Relaxed structures from a DFT study of these cases:
- an O vacancy with 2 N in place of 2 O beside it near the interface of Al2O3 on Si(001)
- an O vacancy near the interface of Al2O3 on Si(001)

They can include metastable forms and reference structures, such as a clean host or a free molecule. Learned potentials proposed many of the starting structures, and made any amorphous part.

A periodic cell (Al54H4N2O90Si104), relaxed in r2SCAN:
254
Lattice="10.8885 0 0 0 10.8885 0 0.0498 0.3116 31.9149" pbc="T T T"
O 1.408 4.207 0.074
O 4.006 7.078 0.119
Si 8.355 2.577 0.541
Si 0.213 5.282 0.539
Si 5.086 5.912 0.536
Si 5.994 10.419 0.495
Si 7.718 8.742 0.64
Si 10.684 0.451 0.661
Si 2.535 3.161 0.705
Si 3.019 8.245 0.721
Si 6.854 1.326 1.838
Si 1.364 6.944 1.816
Si 6.782 6.959 1.847
Si 9.538 4.154 1.884
Si 9.483 9.687 1.862
Si 1.406 1.531 1.974
Si 4.086 4.318 1.978
Si 4.297 9.664 2.002
Si 2.816 0.129 3.235
Si 5.491 2.813 3.151
Si 8.175 5.57 3.168
Si 0.007 8.296 3.17
Si 8.19 0.114 3.341
Si 10.867 2.837 3.329
Si 2.688 5.633 3.313
Si 5.519 8.249 3.378
Si 6.83 4.189 4.546
Si 4.13 1.507 4.6
Si 1.361 4.222 4.648
Si 9.533 6.934 4.562
Si 1.393 9.646 4.551
Si 9.542 1.474 4.687
Si 4.086 6.931 4.676
Si 6.863 9.618 4.707
Si 0.046 0.093 5.967
Si 5.459 0.121 5.99
Si 2.743 2.84 5.97
Si 8.165 2.86 5.981
Si 5.466 5.526 5.953
Si 10.882 5.584 5.975
Si 8.218 8.249 6.018
Si 2.721 8.306 5.98
Si 1.387 1.46 7.339
Si 6.817 1.484 7.346
Si 4.11 4.187 7.326
Si 9.534 4.21 7.345
Si 1.375 6.933 7.338
Si 6.822 6.88 7.343
Si 9.583 9.629 7.343
Si 4.084 9.642 7.354
Si 2.724 0.098 8.723
Si 8.197 0.105 8.675
Si 5.45 2.837 8.701
Si 10.89 2.817 8.692
Si 8.181 5.545 8.727
Si 2.75 5.551 8.672
Si 5.449 8.249 8.695
Si 0.033 8.284 8.714
Si 4.093 1.469 10.048
Si 1.379 4.194 10.021
Si 6.833 9.626 10.024
Si 9.526 1.45 10.08
Si 6.826 4.164 10.079
Si 4.107 6.867 10.081
Si 9.549 6.939 10.058
Si 1.363 9.627 10.11
Si 5.488 0.116 11.368
Si 2.71 2.816 11.385
Si 0.021 5.557 11.375
Si 2.732 8.226 11.425
Si 8.186 8.293 11.42
Si 8.143 2.782 11.46
Si 5.503 5.517 11.461
Si 10.855 10.976 11.476
Si 9.525 4.214 12.711
Si 4.146 9.623 12.671
Si 1.336 1.49 12.772
Si 4.138 4.078 12.751
Si 1.352 6.87 12.799
Si 6.886 6.919 12.805
Si 6.794 1.399 12.867
Si 9.463 9.638 12.886
Si 2.802 5.459 14.034
Si 2.764 10.958 13.979
Si 10.83 2.902 14.102
Si 5.542 8.365 14.072
Si 5.362 2.662 14.238
Si 8.272 5.547 14.172
Si 10.815 8.204 14.171
Si 8.068 10.958 14.361
Si 4.159 6.941 15.24
Si 1.345 9.676 15.301
Si 1.464 4.125 15.422
Si 6.744 4.201 15.398
Si 4.013 1.177 15.623
Si 9.485 1.576 15.582
Si 9.595 6.844 15.714
Si 6.706 9.542 15.795
Si 0.43 0.537 16.526
Si 2.706 8.228 16.485
Si 2.172 2.188 16.619
Si 5.619 5.81 16.645
Si 0.612 5.816 16.788
Si 8.097 3.042 16.883
O 1.664 7.085 17.115
Si 7.935 7.936 17.06
Si 4.964 10.486 17.261
O 6.782 6.749 17.399
O 3.762 9.09 17.562
H 4.792 5.167 17.682
H 0.141 11.006 17.925
O 0.507 5.057 18.231
O 2.277 2.307 18.265
O 7.944 3.376 18.4
O 8.542 8.541 18.42
N 5.295 0.242 18.752
Al 1.177 3.56 19.294
O 1.905 9.928 19.3
Al 1.739 0.816 19.396
Al 3.614 8.64 19.43
N 8.642 0.508 19.489
O 2.597 4.671 19.53
O 5.382 7.909 19.476
Al 6.894 0.824 19.625
O 0.372 1.984 19.637
O 5.519 4.844 19.794
O 7.907 5.749 19.823
Al 1.249 6.008 19.766
Al 6.253 6.412 19.832
O 2.324 7.477 19.846
Al 8.871 9.627 19.799
O 10.773 7.156 20.141
Al 7.399 3.886 20.174
O 6.41 2.341 20.381
Al 0.998 8.716 20.367
Al 9.743 1.574 20.514
Al 4.569 0.229 20.588
O 2.987 1.106 20.562
Al 3.987 4.53 20.554
O 0.427 4.598 20.61
Al 9.111 6.746 20.672
O 10.394 9.644 20.654
O 4.155 9.427 20.924
O 8.973 3.155 21.029
O 8.127 8.31 21.038
O 6.47 10.513 20.954
Al 5.878 8.744 21.131
O 6.018 6.856 21.622
O 4.165 3.234 21.691
O 3.391 5.621 21.94
O 10.586 0.939 21.967
O 6.926 4.154 22.044
Al 10.44 4.527 22.115
O 1.434 9.167 22.1
Al 3.08 1.833 22.184
Al 5.802 2.609 22.169
O 9.093 5.759 22.171
O 4.85 0.958 22.256
O 1.694 3.038 22.458
Al 10.706 10.059 22.461
Al 4.659 6.557 22.699
Al 6.648 10.942 22.84
O 7.306 1.719 22.874
Al 8.355 3.114 22.862
Al 2.23 4.648 22.925
Al 8.204 8.528 22.889
O 6.23 9.095 22.908
O 0.751 5.624 23.032
Al 7.302 5.599 23.117
O 10.012 8.338 23.1
O 8.357 10.284 23.238
O 2.159 0.783 23.309
O 10.107 3.192 23.298
Al 0.507 1.839 23.38
O 3.995 7.994 23.353
Al 2.471 8.841 23.44
O 5.55 5.646 23.89
Al 0.053 7.042 23.914
O 7.723 7.168 23.937
O 5.359 2.868 24.036
O 10.777 10.816 24.2
O 8.039 4.362 24.265
O 3.034 4.281 24.448
Al 5.021 9.211 24.36
O 5.785 10.868 24.543
O 1.469 7.905 24.572
Al 4.796 4.342 24.723
O 3.225 9.761 24.833
Al 9.16 10.528 24.806
Al 2.131 0.482 25.075
Al 5.115 1.482 25.062
O 1.057 2.113 25.225
O 10.296 6.196 25.336
O 3.461 1.634 25.604
Al 8.918 5.091 25.573
Al 7.446 7.705 25.632
O 5.758 8.292 25.691
O 8.588 9.079 25.681
Al 2.345 3.192 25.789
O 8.593 0.636 26.186
Al 2.054 8.516 26.177
O 7.757 6.12 26.43
O 1.432 10.29 26.438
O 4.565 4.442 26.496
O 5.888 2.05 26.567
O 1.872 4.918 26.626
O 9.905 4.263 26.803
O 3.503 7.483 26.77
Al 0.301 5.811 26.917
Al 3.427 5.758 27.062
Al 7.374 1.401 27.16
O 0.844 7.577 27.176
Al 8.26 9.792 27.345
Al 5.23 8.14 27.443
O 2.807 2.902 27.677
Al 4.765 2.916 27.671
O 7.304 8.323 27.694
Al 0.418 10.903 27.743
Al 9.69 3.018 27.982
O 9.958 9.76 27.968
O 7.982 2.684 28.16
Al 7.652 6.621 28.164
O 7.078 10.924 28.211
O 10.637 1.563 28.324
O 5.703 6.582 28.29
O 4.711 9.452 28.402
O 9.478 6.913 28.512
Al 10.674 8.172 28.474
Al 1.932 4.236 28.741
O 0.53 5.275 28.688
O 4.468 1.389 28.782
O 3.351 5.31 28.835
Al 2.739 1.577 28.918
O 1.821 10.979 28.933
O 5.636 3.81 28.958
Al 5.485 10.79 29.115
O 7.991 5.259 29.296
Al 5.028 5.426 29.415
Al 7.318 3.667 29.522
Al 9.841 5.442 29.614
O 9.915 3.543 29.681
O 1.674 2.752 29.822
O 0.575 8.615 29.895
Al 10.894 2.121 30.149
Al 1.424 9.975 30.367
O 5.714 10.927 30.846
O 0.421 0.477 31.022
O 5.529 5.559 31.045
O 7.532 3.176 31.151
O 10.284 6.028 31.186
H 8.178 8.667 31.171
H 3.383 2.829 31.542
O 2.61 9.627 31.526
O 9.775 1.995 31.886

A periodic cell (Al54H4N2O90Si104, charge -2), relaxed in r2SCAN:
254
Lattice="10.8885 0 0 0 10.8885 0 0.0498 0.3116 31.9149" pbc="T T T"
O 1.406 4.208 0.072
O 4.011 7.088 0.111
Si 8.355 2.582 0.534
Si 0.212 5.284 0.538
Si 5.088 5.917 0.53
Si 5.997 10.425 0.497
Si 7.723 8.751 0.638
Si 10.688 0.46 0.656
Si 2.537 3.166 0.699
Si 3.022 8.251 0.722
Si 6.86 1.331 1.839
Si 1.368 6.947 1.813
Si 6.788 6.964 1.841
Si 9.54 4.156 1.883
Si 9.492 9.694 1.858
Si 1.413 1.535 1.969
Si 4.09 4.323 1.972
Si 4.302 9.667 2.004
Si 2.824 0.135 3.238
Si 5.498 2.822 3.152
Si 8.181 5.577 3.168
Si 0.015 8.303 3.17
Si 8.201 0.119 3.341
Si 10.876 2.841 3.328
Si 2.695 5.637 3.312
Si 5.528 8.252 3.378
Si 6.838 4.197 4.547
Si 4.139 1.515 4.601
Si 1.37 4.225 4.65
Si 9.541 6.94 4.565
Si 1.402 9.651 4.555
Si 9.556 1.477 4.688
Si 4.095 6.934 4.678
Si 6.874 9.622 4.708
Si 0.057 0.097 5.975
Si 5.474 0.13 5.991
Si 2.754 2.846 5.977
Si 8.178 2.867 5.977
Si 5.476 5.532 5.96
Si 10.892 5.589 5.978
Si 2.734 8.311 5.983
Si 8.229 8.255 6.025
Si 1.4 1.465 7.35
Si 6.837 1.493 7.346
Si 4.122 4.191 7.336
Si 9.544 4.214 7.348
Si 1.388 6.938 7.343
Si 6.834 6.885 7.354
Si 9.596 9.632 7.353
Si 4.099 9.65 7.355
Si 2.744 0.102 8.731
Si 8.212 0.114 8.683
Si 5.472 2.84 8.706
Si 10.899 2.823 8.7
Si 8.194 5.546 8.738
Si 2.761 5.557 8.683
Si 0.047 8.284 8.725
Si 5.463 8.262 8.704
Si 1.391 4.195 10.031
Si 6.85 9.637 10.035
Si 4.122 1.469 10.052
Si 9.54 1.457 10.096
Si 6.843 4.166 10.094
Si 4.122 6.879 10.089
Si 9.563 6.937 10.072
Si 1.379 9.632 10.117
Si 5.515 0.127 11.389
Si 2.735 2.816 11.378
Si 0.027 5.547 11.396
Si 2.745 8.234 11.44
Si 8.2 8.297 11.429
Si 8.155 2.782 11.487
Si 5.519 5.534 11.467
Si 10.878 10.979 11.485
Si 4.159 4.082 12.743
Si 9.544 4.204 12.746
Si 4.17 9.627 12.687
Si 1.366 1.501 12.77
Si 1.359 6.874 12.81
Si 6.919 6.912 12.82
Si 6.809 1.401 12.909
Si 9.469 9.652 12.892
Si 2.816 5.456 14.03
Si 2.793 10.971 13.994
Si 10.82 2.833 14.124
Si 5.567 8.36 14.085
Si 8.239 5.498 14.21
Si 10.814 8.209 14.18
Si 5.397 2.727 14.257
Si 8.129 10.982 14.402
Si 4.2 6.911 15.244
Si 1.363 9.678 15.301
Si 1.454 4.117 15.392
Si 6.863 4.08 15.516
Si 4.059 1.219 15.621
Si 9.418 1.659 15.674
Si 9.579 6.829 15.709
Si 6.724 9.56 15.806
Si 0.418 0.571 16.472
Si 2.723 8.204 16.466
Si 2.176 2.191 16.587
Si 5.672 5.74 16.623
Si 0.603 5.806 16.762
O 1.666 7.071 17.096
Si 7.923 7.922 17.078
Si 7.67 2.534 17.161
Si 4.971 10.499 17.254
O 6.761 6.74 17.462
H 4.781 5.152 17.645
O 3.75 9.066 17.556
H 0.267 11.039 17.907
O 2.244 2.308 18.248
O 0.515 5.064 18.22
O 8.537 8.533 18.442
O 7.99 3.417 18.482
N 5.227 11.054 18.801
Al 1.155 3.557 19.267
O 1.93 9.918 19.32
Al 1.735 0.815 19.357
Al 3.603 8.675 19.419
O 2.586 4.659 19.531
O 5.376 7.933 19.494
N 8.619 0.505 19.56
Al 6.856 0.83 19.569
O 0.376 1.978 19.683
Al 1.246 6.008 19.733
O 5.511 4.863 19.789
O 7.908 5.772 19.839
Al 6.261 6.424 19.755
O 2.327 7.473 19.842
Al 8.88 9.632 19.808
Al 7.411 3.876 20.126
O 10.774 7.165 20.141
O 6.393 2.33 20.395
Al 1.006 8.708 20.361
Al 9.734 1.577 20.535
Al 3.983 4.533 20.534
Al 4.548 0.202 20.607
O 2.971 1.1 20.555
O 0.416 4.607 20.593
Al 9.108 6.761 20.66
O 10.413 9.655 20.662
O 8.141 8.328 21.049
O 4.128 9.4 20.974
O 6.443 10.518 20.971
O 9.004 3.175 21.086
Al 5.866 8.744 21.125
O 6.041 6.848 21.616
O 4.15 3.245 21.689
O 3.384 5.629 21.933
O 10.545 0.941 22.023
O 6.92 4.147 22.037
Al 5.793 2.609 22.146
Al 10.396 4.503 22.072
O 1.434 9.146 22.11
Al 3.066 1.839 22.162
O 9.085 5.779 22.174
O 4.82 0.964 22.274
O 1.679 3.049 22.449
Al 10.723 10.054 22.468
Al 4.668 6.553 22.67
Al 6.642 10.941 22.832
O 7.289 1.719 22.898
Al 8.337 3.116 22.876
Al 2.213 4.66 22.9
Al 8.199 8.532 22.879
O 6.226 9.087 22.916
O 0.729 5.615 23.013
Al 7.291 5.611 23.068
O 10.004 8.341 23.11
O 2.128 0.805 23.295
O 10.095 3.215 23.337
O 8.345 10.28 23.273
Al 0.502 1.884 23.363
O 4.002 7.964 23.383
Al 2.473 8.795 23.432
O 5.543 5.651 23.882
Al 0.039 7.026 23.887
O 7.72 7.169 23.931
O 5.337 2.871 24.033
O 10.811 10.745 24.243
O 8.01 4.377 24.263
O 3.01 4.287 24.442
Al 5.017 9.201 24.353
O 5.765 10.858 24.549
O 1.466 7.865 24.57
Al 4.78 4.349 24.7
O 3.191 9.745 24.822
Al 9.177 10.495 24.819
Al 2.068 0.458 25.044
Al 5.08 1.475 25.032
O 1.023 2.111 25.229
O 10.288 6.195 25.329
O 3.425 1.613 25.581
Al 8.904 5.1 25.555
Al 7.437 7.699 25.607
O 5.759 8.3 25.706
O 8.585 9.059 25.715
Al 2.337 3.17 25.761
O 8.594 0.618 26.194
Al 2.047 8.512 26.16
O 7.759 6.138 26.437
O 4.564 4.445 26.482
O 1.427 10.277 26.455
O 5.864 2.035 26.551
O 1.867 4.909 26.642
O 9.889 4.268 26.796
O 3.497 7.486 26.772
Al 0.292 5.812 26.899
Al 3.432 5.76 27.049
Al 7.357 1.394 27.135
O 0.833 7.575 27.171
Al 8.249 9.788 27.362
Al 5.232 8.148 27.454
O 2.813 2.894 27.656
Al 4.761 2.918 27.653
O 7.282 8.339 27.749
Al 0.411 10.9 27.745
Al 9.677 3.014 27.962
O 9.95 9.762 27.988
O 7.968 2.681 28.137
Al 7.645 6.633 28.168
O 7.065 10.934 28.211
O 10.628 1.563 28.316
O 5.691 6.576 28.285
O 4.698 9.452 28.419
O 9.464 6.927 28.532
Al 10.674 8.171 28.475
Al 1.92 4.242 28.69
O 0.514 5.281 28.677
O 4.464 1.394 28.785
O 3.346 5.306 28.823
Al 2.735 1.585 28.905
O 5.632 3.807 28.948
O 1.817 10.988 28.933
Al 5.478 10.796 29.118
O 7.982 5.258 29.289
Al 5.02 5.42 29.407
Al 7.316 3.663 29.507
Al 9.832 5.443 29.607
O 9.899 3.542 29.664
O 1.663 2.766 29.794
O 0.589 8.616 29.89
Al 10.89 2.128 30.135
Al 1.428 9.981 30.364
O 5.715 10.935 30.847
O 0.422 0.485 31.013
O 5.521 5.561 31.037
O 7.532 3.174 31.138
O 10.282 6.021 31.18
H 8.178 8.681 31.166
H 3.374 2.836 31.525
O 2.61 9.635 31.527
O 9.778 2.003 31.875

A periodic cell (Al54H4N2O90Si104, charge -1, net moment 1 μB), relaxed in r2SCAN:
254
Lattice="10.8885 0 0 0 10.8885 0 0.0498 0.3116 31.9149" pbc="T T T"
O 1.427 4.246 0.049
O 4.03 7.101 0.098
Si 8.366 2.585 0.549
Si 0.219 5.302 0.527
Si 5.098 5.924 0.521
Si 6.001 10.436 0.488
Si 7.73 8.768 0.631
Si 10.691 0.446 0.674
Si 2.548 3.195 0.685
Si 3.036 8.264 0.698
Si 6.859 1.345 1.835
Si 1.374 6.973 1.792
Si 6.795 6.98 1.829
Si 9.553 4.172 1.877
Si 9.487 9.703 1.872
Si 1.423 1.557 1.952
Si 4.093 4.349 1.97
Si 4.303 9.686 1.989
Si 5.506 2.85 3.138
Si 2.835 0.164 3.223
Si 8.193 5.6 3.155
Si 0.028 8.324 3.161
Si 8.201 0.144 3.337
Si 10.888 2.863 3.317
Si 2.698 5.672 3.297
Si 5.534 8.277 3.362
Si 6.843 4.228 4.534
Si 9.549 6.97 4.549
Si 1.409 9.685 4.539
Si 4.147 1.551 4.584
Si 1.374 4.261 4.63
Si 9.557 1.508 4.673
Si 4.096 6.97 4.661
Si 6.874 9.653 4.694
Si 5.48 5.572 5.938
Si 0.065 0.136 5.955
Si 5.484 0.174 5.972
Si 2.763 2.891 5.951
Si 8.183 2.901 5.966
Si 0.012 5.626 5.959
Si 8.239 8.296 6.001
Si 2.74 8.351 5.968
Si 1.407 1.516 7.315
Si 6.839 1.535 7.341
Si 4.121 4.24 7.315
Si 9.549 4.258 7.322
Si 6.837 6.937 7.319
Si 1.388 6.98 7.326
Si 4.107 9.703 7.324
Si 9.601 9.679 7.331
Si 2.754 0.161 8.691
Si 8.228 0.161 8.674
Si 0.027 2.879 8.668
Si 5.467 2.899 8.69
Si 2.766 5.609 8.669
Si 8.197 5.601 8.694
Si 0.049 8.335 8.703
Si 5.476 8.325 8.667
Si 4.112 1.527 10.031
Si 1.39 4.249 10.017
Si 4.125 6.964 10.046
Si 9.555 6.984 10.035
Si 6.86 9.683 10.021
Si 9.565 1.523 10.064
Si 6.837 4.249 10.054
Si 1.398 9.695 10.069
Si 0.028 0.152 11.444
Si 5.522 0.194 11.358
Si 2.727 2.867 11.379
Si 8.174 2.878 11.419
Si 0.028 5.623 11.371
Si 5.52 5.64 11.425
Si 2.759 8.32 11.409
Si 8.2 8.325 11.419
Si 4.145 4.208 12.669
Si 9.52 4.302 12.713
Si 4.185 9.705 12.668
Si 1.377 1.535 12.794
Si 6.838 1.507 12.817
Si 1.361 6.966 12.763
Si 6.884 6.991 12.849
Si 9.531 9.678 12.807
Si 2.793 5.554 13.989
Si 2.846 11.022 14.041
Si 5.441 2.897 14.135
Si 10.791 2.923 14.08
Si 5.539 8.468 14.132
Si 8.187 0.142 14.225
Si 8.241 5.585 14.235
Si 10.868 8.3 14.178
Si 4.129 6.998 15.243
Si 1.427 4.183 15.31
Si 1.42 9.731 15.357
Si 4.133 1.482 15.501
Si 6.83 4.184 15.548
Si 9.474 1.598 15.561
Si 9.57 6.947 15.686
Si 6.798 9.793 15.705
Si 0.464 0.606 16.532
Si 2.197 2.306 16.597
Si 5.626 5.879 16.625
Si 2.644 8.172 16.597
Si 0.525 5.785 16.793
Si 7.738 2.497 17.002
Si 5.799 0.761 17.115
O 1.541 7.039 17.095
Si 7.897 8.103 17.081
O 6.75 6.929 17.26
H 4.822 5.339 17.74
O 3.523 8.734 17.805
H 0.127 10.983 17.868
O 2.421 2.747 18.108
O 0.473 5.048 18.247
O 8.249 3.163 18.458
O 8.393 8.61 18.515
N 5.344 0.496 18.71
N 8.647 0.559 19.228
Al 1.303 3.6 19.192
O 0.276 2.129 19.428
O 2.651 4.817 19.549
Al 3.667 8.345 19.472
O 1.354 10.02 19.484
Al 6.919 0.827 19.647
Al 9.399 2.136 19.586
O 5.38 7.697 19.658
O 5.556 4.73 19.836
O 7.904 5.661 19.782
Al 1.232 6.001 19.799
Al 8.642 9.738 19.906
Al 6.283 6.283 20.047
O 2.233 7.481 20.018
O 10.697 7.092 20.13
Al 4.286 0.325 20.243
Al 1.072 0.675 20.217
Al 7.368 3.901 20.179
O 6.524 2.338 20.395
Al 0.8 8.657 20.418
O 2.76 1.153 20.55
O 0.541 4.543 20.645
Al 3.988 4.488 20.579
Al 9.066 6.675 20.67
O 4.223 9.515 20.673
O 6.925 10.29 20.786
O 10.079 9.493 20.875
O 8.987 3.257 20.953
Al 5.92 8.789 21.045
O 7.982 8.065 21.108
O 4.186 3.12 21.625
O 0.251 0.752 21.797
O 6.079 6.555 21.814
O 4.981 0.818 21.939
Al 10.398 4.415 22.04
O 3.407 5.504 22.034
Al 5.824 2.519 22.104
O 6.918 4.061 22.092
Al 3.109 1.768 22.19
O 9.085 5.688 22.168
O 1.354 9.065 22.159
O 1.746 2.933 22.541
Al 10.677 9.995 22.493
Al 8.348 3.04 22.837
Al 4.648 6.456 22.808
O 6.101 9.075 22.808
Al 6.62 10.868 22.759
O 7.308 1.633 22.865
Al 8.228 8.411 22.877
Al 2.18 4.573 22.963
O 0.691 5.508 23.078
Al 7.242 5.553 23.11
O 10.106 3.004 23.189
O 9.996 8.277 23.23
O 3.953 7.946 23.311
O 8.267 10.166 23.262
O 2.38 0.672 23.405
Al 0.555 1.717 23.36
Al 2.424 8.771 23.471
Al 0.04 6.948 23.944
O 5.261 2.744 23.982
O 5.52 5.572 24.042
O 7.68 7.12 23.961
O 10.638 10.919 24.101
O 8.071 4.3 24.257
Al 4.989 9.152 24.324
O 2.995 4.212 24.491
O 5.706 10.824 24.46
O 1.464 7.804 24.607
Al 4.751 4.221 24.74
Al 9.083 10.495 24.795
O 3.213 9.63 24.928
Al 5.118 1.416 25.089
Al 2.232 0.44 25.156
O 1.106 2.018 25.237
O 10.274 6.155 25.386
Al 8.899 5.045 25.583
Al 7.431 7.664 25.637
O 5.746 8.271 25.679
O 8.571 9.045 25.713
O 3.51 1.582 25.765
Al 2.32 3.154 25.841
O 8.58 0.597 26.201
Al 2.063 8.46 26.184
O 7.737 6.076 26.439
O 1.376 10.249 26.413
O 4.519 4.334 26.52
O 5.919 2.017 26.563
O 1.845 4.883 26.641
O 9.885 4.215 26.823
O 3.503 7.411 26.785
Al 0.287 5.78 26.946
Al 3.41 5.688 27.075
Al 7.381 1.359 27.189
O 0.848 7.546 27.211
Al 5.207 8.085 27.432
Al 8.243 9.739 27.367
Al 4.734 2.835 27.665
O 2.74 2.869 27.729
O 7.277 8.276 27.711
Al 0.383 10.874 27.729
Al 9.674 2.986 28.007
O 9.939 9.722 27.998
O 7.973 2.635 28.2
Al 7.632 6.574 28.164
O 7.059 10.876 28.222
O 10.616 1.529 28.342
O 5.683 6.519 28.277
O 4.694 9.396 28.403
O 9.465 6.872 28.512
Al 10.664 8.134 28.498
O 0.517 5.241 28.715
O 4.431 1.329 28.77
Al 1.909 4.194 28.802
Al 2.701 1.531 28.941
O 3.331 5.265 28.859
O 1.785 10.931 28.921
O 5.606 3.746 28.966
Al 5.462 10.739 29.115
O 7.971 5.219 29.3
Al 5.013 5.374 29.414
Al 7.289 3.631 29.533
Al 9.82 5.41 29.625
O 9.907 3.516 29.7
O 1.652 2.7 29.88
O 0.546 8.567 29.936
Al 10.866 2.084 30.172
Al 1.394 9.941 30.368
O 5.709 10.922 30.837
O 0.397 0.439 31.03
O 5.527 5.547 31.037
O 7.529 3.168 31.164
O 10.261 6.023 31.185
H 8.196 8.704 31.161
H 3.416 2.882 31.525
O 2.628 9.634 31.489
O 9.781 1.991 31.891
